Computed values

Ag2Cu3In (Cm)
functional: r²SCAN
remark: doubtful: it relaxed to a cell whose proportions differ from the given one's by over 8%
bulk modulus: 113 GPa